Computed values

C (Fd-3m), S on C's site next to a vacancy of C, charge -1, spin 1/2, about D3d symmetry, nucleus: S with 6 C at 1.97 Å, part of the defect and with the most spin | DD-PBE0 on HSE06 geometries (remark: the isotropic part lacks core polarization) | ³³S Fermi contact hyperfine coupling 1102 MHz | b(³³S) [A∥ = a + 2b] -2.31 MHz
wurtzite gallium nitride (P63mc), defect pair of a Ga vacancy and a S dopant on a N site, charge -1, spin 1/2, about C1 symmetry, nucleus: S with 3 Ga at 2.24 to 2.27 Å, part of the defect, 3.08 Å from the atom with the most spin | HSE06 (remark: the isotropic part lacks core polarization) | ³³S Fermi contact hyperfine coupling 16.3 MHz | b(³³S) [A∥ = a + 2b] 2.46 MHz